Computed values

low-density a-InGaZnO4 (ρ = 5.53 g/cm³), O atom (bonded to 1 In, 1 Ga and 1 Zn; 3.84 Å from the defect) at interstitial H (charge -1; as H on metal; nearest metals Zn at 1.7 Å, In at 1.9 Å, Zn at 3.0 Å, Ga at 3.3 Å and Ga at 3.5 Å) | LAK on r2SCAN geometries (remark: such values missed their lab check; a learned potential made the glass; usually not the lowest form at this charge) | NQCC C_Q for ¹⁷O: 4.48 MHz
amorphous mixed oxide of indium, gallium and zinc in the atomic proportions 5:1:6, O atom (bonded to 1 In and 3 Zn; to 3 Zn without the defect; 3.54 Å from the defect) at an O vacancy holding one H (charge +1; as H on metal; the missing O was bonded to 2 In and 2 Zn; nearest metals Zn at 2.0 Å, In at 2.2 Å, Zn at 2.2 Å, In at 2.3 Å and Ga at 3.7 Å) | LAK on r2SCAN geometries (remark: such values missed their lab check; a learned potential made the glass) | NQCC C_Q for ¹⁷O: -2.03 MHz
amorphous indium-zinc oxide (2:1 In:Zn), O atom (bonded to 3 In and 1 Zn; 3.33 Å from the defect) at an O vacancy holding two H (charge 0; as two H on metals; the missing O was bonded to 2 In and 2 Zn; nearest metals In at 2.1 Å, Zn at 2.2 Å, Zn at 2.3 Å, In at 2.3 Å and Zn at 3.3 Å) | LAK on r2SCAN geometries (remark: such values missed their lab check; a learned potential made the glass) | NQCC C_Q for ¹⁷O: 0.85 MHz
amorphous mixed oxide of indium, gallium and zinc in the atomic proportions 2:2:1, O atom (bonded to 2 In and 1 Ga at 1.82 to 2.15 Å), non-defective cell, melt-quench realization 7 | r²SCAN (remark: such values missed their lab check; a learned potential made the glass; the sign means little, as η is near 1) | NQCC C_Q for ¹⁷O: 4.17 MHz | quadrupole asymmetry parameter η: 0.93
amorphous mixed oxide of indium, gallium and zinc in the atomic proportions 1:1:2, O atom (bonded to 1 Ga and 2 Zn at 1.80 to 1.95 Å), non-defective cell, melt-quench realization 4 | LAK on r2SCAN geometries (remark: such values missed their lab check; a learned potential made the glass) | NQCC C_Q for ¹⁷O: 4.72 MHz
amorphous mixed oxide of indium, gallium and zinc in the atomic proportions 1:3:2, O atom (bonded to 1 In and 2 Ga; 1.85 Å from the defect) at interstitial H (charge -1; as a hydroxyl; nearest metals Zn at 2.3 Å, Ga at 2.4 Å, Ga at 2.4 Å, In at 2.8 Å and In at 3.2 Å) | r²SCAN (remark: such values missed their lab check; a learned potential made the glass; metals trap two of the electrons, and in HSE06 such forms are almost never as stable as charge +1; includes a lasting rearrangement of the glass) | NQCC C_Q for ¹⁷O: 4.25 MHz | quadrupole asymmetry parameter η: 0.40
amorphous mixed oxide of indium, gallium and zinc in the atomic proportions 4:1:1, O atom (bonded to 2 In, 1 Ga and 1 Zn at 2.06 to 2.18 Å), non-defective cell, melt-quench realization 4 | LAK on r2SCAN geometries (remark: such values missed their lab check; a learned potential made the glass) | NQCC C_Q for ¹⁷O: -0.93 MHz
amorphous mixed oxide of indium, gallium and zinc in the atomic proportions 2:1:2, O atom (bonded to 2 In, 1 Ga and 1 Zn; 2.76 Å from the defect) at an O vacancy (charge 0; the missing O was bonded to 2 Ga and 1 Zn; nearest metals Ga at 1.4 Å, Ga at 1.7 Å, Zn at 2.0 Å, Zn at 3.0 Å and In at 3.2 Å) | LAK on r2SCAN geometries (remark: such values missed their lab check; a learned potential made the glass) | NQCC C_Q for ¹⁷O: -2.46 MHz
amorphous indium-gallium oxide (3:1 In:Ga), O atom (bonded to 4 In; 3.94 Å from the defect) at interstitial H (charge -1; as H on metal; nearest metals In at 1.8 Å, In at 1.9 Å, Ga at 2.8 Å, Ga at 3.2 Å and In at 3.5 Å) | LAK on r2SCAN geometries (remark: such values missed their lab check; a learned potential made the glass; usually not the lowest form at this charge) | NQCC C_Q for ¹⁷O: 1.76 MHz
amorphous mixed oxide of indium, gallium and zinc in the atomic proportions 1:1:4, O atom (bonded to 4 Zn at 1.92 to 1.99 Å), non-defective cell, melt-quench realization 2 | LAK on r2SCAN geometries (remark: such values missed their lab check; a learned potential made the glass) | NQCC C_Q for ¹⁷O: -0.56 MHz
amorphous mixed oxide of indium, gallium and zinc in the atomic proportions 3:1:2, O atom (bonded to 2 In and 1 Ga; 3.57 Å from the defect) at interstitial H (charge -1; as H on metal; nearest metals In at 1.7 Å, In at 3.1 Å, In at 3.3 Å, Ga at 3.6 Å and Zn at 3.7 Å) | LAK on r2SCAN geometries (remark: such values missed their lab check; a learned potential made the glass; usually not the lowest form at this charge) | NQCC C_Q for ¹⁷O: 5.64 MHz
Ga2O3 in the amorphous phase, O atom (bonded to 3 Ga at 1.87 to 1.93 Å) (the higher in coupling of 2 such), non-defective cell, melt-quench realization 1 | r²SCAN (remark: such values missed their lab check; a learned potential made the glass) | NQCC C_Q for ¹⁷O: 6.70 MHz | quadrupole asymmetry parameter η: 0.15
amorphous mixed oxide of indium, gallium and zinc in the atomic proportions 3:2:1, O atom (bonded to 1 In and 2 Ga at 1.86 to 2.07 Å), non-defective cell, melt-quench realization 2 | r²SCAN (remark: such values missed their lab check; a learned potential made the glass) | NQCC C_Q for ¹⁷O: 6.30 MHz | quadrupole asymmetry parameter η: 0.29
In2O3 in the amorphous phase, O atom (bonded to 4 In; 3.55 Å from the defect) at an O vacancy holding one H (charge +1; as H on metal; the missing O was bonded to 3 In; nearest metals In at 2.0 Å, In at 2.2 Å, In at 2.5 Å, In at 3.2 Å and In at 3.7 Å) | r²SCAN (remark: such values missed their lab check; a learned potential made the glass) | NQCC C_Q for ¹⁷O: 2.42 MHz | quadrupole asymmetry parameter η: 0.62
amorphous gallium-zinc oxide (1:1 Ga:Zn), O atom (bonded to 1 Ga and 2 Zn at 1.76 to 1.97 Å), non-defective cell, melt-quench realization 2 | r²SCAN (remark: such values missed their lab check; a learned potential made the glass) | NQCC C_Q for ¹⁷O: 4.35 MHz | quadrupole asymmetry parameter η: 0.41
amorphous mixed oxide of indium, gallium and zinc in the atomic proportions 2:1:1, O atom (bonded to 1 In, 1 Ga and 2 Zn; 2.81 Å from the defect) at interstitial H (charge -1; as H on metal; nearest metals In at 1.8 Å, Ga at 2.6 Å, Zn at 2.7 Å, Zn at 2.7 Å and In at 2.7 Å) | r²SCAN (remark: such values missed their lab check; a learned potential made the glass; usually not the lowest form at this charge; includes a lasting rearrangement of the glass) | NQCC C_Q for ¹⁷O: 1.95 MHz | quadrupole asymmetry parameter η: 0.79
amorphous indium-gallium oxide (1:2 In:Ga), O atom (bonded to 2 In and 2 Ga; 2.32 Å from the defect) at an O vacancy (charge 0; the missing O was bonded to 2 In and 1 Ga; nearest metals Ga at 1.6 Å, In at 1.9 Å, In at 2.4 Å, Ga at 3.0 Å and Ga at 3.4 Å) | LAK on r2SCAN geometries (remark: such values missed their lab check; a learned potential made the glass) | NQCC C_Q for ¹⁷O: 3.26 MHz
amorphous mixed oxide of indium, gallium and zinc in the atomic proportions 5:1:3, O atom (bonded to 4 In at 2.08 to 2.31 Å) (the higher in coupling of 2 such), non-defective cell, melt-quench realization 3 | r²SCAN (remark: such values missed their lab check; a learned potential made the glass) | NQCC C_Q for ¹⁷O: 3.01 MHz | quadrupole asymmetry parameter η: 0.10
amorphous indium-zinc oxide (1:3 In:Zn), O atom (neighbours Zn at 2.08 Å (which has 4 O), Zn at 2.14 Å (4 O), In at 2.14 Å (5 O), Zn at 2.18 Å (5 O), In at 2.21 Å (4 O); 2.56 Å from the defect) at an O vacancy holding one H (charge +1; as H on metal; the missing O was bonded to 2 In and 2 Zn; nearest metals Zn at 1.8 Å, In at 2.2 Å, In at 2.4 Å, Zn at 2.6 Å and Zn at 3.0 Å) | r²SCAN (remark: such values missed their lab check; a learned potential made the glass) | NQCC C_Q for ¹⁷O: 1.16 MHz | quadrupole asymmetry parameter η: 0.62
amorphous mixed oxide of indium, gallium and zinc in the atomic proportions 3:1:1, O atom (bonded to 4 In; 2.66 Å from the defect) at an O vacancy holding one H (charge -1; as H on metal; the missing O was bonded to 3 In; nearest metals In at 1.8 Å, In at 1.9 Å, In at 2.1 Å, Ga at 3.5 Å and In at 3.7 Å) | r²SCAN (remark: such values missed their lab check; a learned potential made the glass; it may ionize in a larger cell; metals trap two of the electrons, and in HSE06 such forms are almost never as stable as charge +1) | NQCC C_Q for ¹⁷O: -3.55 MHz | quadrupole asymmetry parameter η: 0.81
amorphous indium-zinc oxide (1:5 In:Zn), O atom (bonded to 4 Zn at 1.87 to 2.11 Å), non-defective cell, melt-quench realization 1 | r²SCAN (remark: such values missed their lab check; a learned potential made the glass) | NQCC C_Q for ¹⁷O: -2.50 MHz | quadrupole asymmetry parameter η: 0.54
amorphous In-Ga-Zn oxide (In:Ga:Zn = 1:2:1), O atom (bonded to 1 In and 2 Ga; 3.45 Å from the defect) at an O vacancy holding two H (charge 0; as two H on metals; the missing O was bonded to 1 Ga and 3 Zn; nearest metals Zn at 1.7 Å, Zn at 1.9 Å, Zn at 1.9 Å, Ga at 2.4 Å and In at 3.5 Å) | LAK on r2SCAN geometries (remark: such values missed their lab check; a learned potential made the glass; includes a lasting rearrangement of the glass) | NQCC C_Q for ¹⁷O: 6.11 MHz